{"formula": "Lu7Ni2Te2", "sg": "Imm2, #44", "case": "(001) surface, spin-paired calculation", "xc": "GGA-PBEsol", "surface energy [J/m2]": 1.02}
{"formula": "ZrSnF6", "sg": "P2/c, #13", "case": "(001) surface", "xc": "HSE06, as a correction to r²SCAN+rVV10", "ionisation energy by HSE06 [eV]": 8.47, "electron affinity by HSE06 [eV]": 3.41}
{"formula": "Rb2NaZn2H5C4O14", "sg": "P21/c, #14", "xc": "DD-r²SCANH with spin-orbit coupling", "calculated band gap [eV]": 8.79}
{"formula": "In2Te", "sg": "P-3m1", "xc": "HSE", "calculated band gap [eV]": 0.00}
{"formula": "ScInO3", "sg": "Ibca, #73", "xc": "r²SCAN", "formation energy [eV/atom]": -2.83}
{"formula": "Y3GaO6", "sg": "Cmc21", "xc": "derived from HSE06, and from the study of self-trapping (r²SCAN+rVV10, with the carrier's self-interaction removed), with any spin-orbit correction", "calculated band gap, with any spin-orbit shift, less the depth of the self-trapped electron's level [eV]": 3.31}
{"formula": "ZrMoGe", "sg": "Pnma, #62", "xc": "r²SCAN+rVV10", "formation energy [eV/atom]": -0.67}
{"formula": "Zr3GeSi", "sg": "Cmmm", "case": "(221) surface", "xc": "r²SCAN", "work function [eV]": 3.97}
{"formula": "Ti5Al2C3", "sg": "R-3m, #166", "case": "interstitial As", "xc": "r²SCAN", "binding energy of one added As atom [eV]": -0.08, "volume that one added As atom takes up [Å³]": 7.6, "change of the cell's net moment with one As atom added [μB]": 0.00}
{"formula": "Sc2SnO5", "sg": "C2/c, #15", "xc": "HSE", "static dielectric constant": 10.9}
{"formula": "V2ZnC", "sg": "P63/mmc", "case": "neutral C vacancy", "xc": "r²SCAN with the RPA's correction", "energy of a vacancy of C with the RPA's correction [eV]": 2.72}
{"formula": "Sr3PtBi2", "sg": "Pnma, #62", "xc": "r²SCAN+rVV10", "bulk modulus [GPa]": 39}
{"formula": "CsAu2Bi2", "sg": "C2/m, #12", "case": "(101) surface", "xc": "r²SCAN+rVV10", "work function [eV]": 2.80}
{"formula": "Mg3Ru2O7", "sg": "Cmc21, #36", "xc": "r²SCAN", "shear modulus [GPa]": 74, "Young's modulus [GPa]": 196}
{"formula": "GdIrIn", "sg": "P-62m, #189", "xc": "r²SCAN+rVV10", "bulk modulus [GPa]": 121}
{"formula": "ZrCuSiAs", "sg": "P4/nmm", "case": "(103) surface", "xc": "r²SCAN", "surface energy [J/m2]": 1.49}
{"formula": "Ba7Bi4O", "sg": "C2/m, #12", "xc": "r²SCAN+rVV10", "calculated band gap [eV]": 1.14}
{"formula": "Li2Ni3Sb2", "sg": "R3m, #160", "xc": "r²SCAN+rVV10", "shear modulus [GPa]": 43, "Young's modulus [GPa]": 113}
{"formula": "Gd12Nb3PO28", "sg": "C2/m, #12", "xc": "r²SCAN", "formation energy [eV/atom]": -3.49}
{"formula": "ordered ThMg1.5Cd0.5", "sg": "P63/mmc, #194", "xc": "r²SCAN+rVV10", "net magnetic moment [μB/atom]": 0.00}
{"formula": "CrMnCoSi", "sg": "F-43m, #216", "case": "neutral Co vacancy", "xc": "r²SCAN", "change of the net moment by a vacancy [μB]": -3}
{"formula": "LaTe2", "sg": "Pma2, #28", "xc": "r²SCAN+rVV10", "density [g/cm³]": 6.81, "energy above competing phases [meV/atom]": -11, "cohesive energy [eV/atom]": 4.72, "states at Fermi level [per eV per atom]": 0.09, "experiment": "LaTe2 (Fe2As structure, P4/nmm): density 6.82 g/cm³"}
{"formula": "1T-ZrS2", "sg": "P-3m1, #164", "xc": "a fit to the RPA's screening (on r²SCAN's bands)", "inverse range of the screening [Å⁻¹]": 1.28}
{"formula": "Sc3OsC4", "sg": "Immm, #71", "xc": "r²SCAN", "surface energy of the lowest termination of the easiest face [J/m²]": 1.93, "work function of the lowest termination of the easiest face [eV]": 2.15}
{"formula": "TiV2O4", "sg": "Fd-3m", "case": "(110) surface", "xc": "r²SCAN+U+rVV10", "surface energy [J/m2]": 2.04}
{"formula": "CsBiF6", "sg": "R-3, #148", "xc": "HSE", "calculated least direct gap [eV]": 5.53, "calculated band gap with spin-orbit coupling [eV]": 5.29}
{"formula": "Ni8ZnSi2", "sg": "Immm", "case": "(112) surface, no spin", "xc": "r²SCAN", "work function [eV]": 4.80}
{"formula": "ordered AgIn0.5Al0.5Se2", "sg": "I-4, #82", "xc": "r²SCAN+rVV10", "calculated band gap [eV]": 1.03}
{"formula": "Fe3Al13", "sg": "R3c, #161", "xc": "r²SCAN", "shear modulus [GPa]": 73, "Young's modulus [GPa]": 185}
{"formula": "Rb2TiTeO6", "sg": "Fm-3m, #225", "xc": "r²SCAN", "formation energy [eV/atom]": -1.98}
{"formula": "LaZn3Ga", "sg": "I4mm, #107", "xc": "r²SCAN", "formation energy [eV/atom]": -0.49}
{"formula": "PtIn2", "sg": "Fm-3m", "xc": "r²SCAN", "formation energy [eV/atom]": -0.61}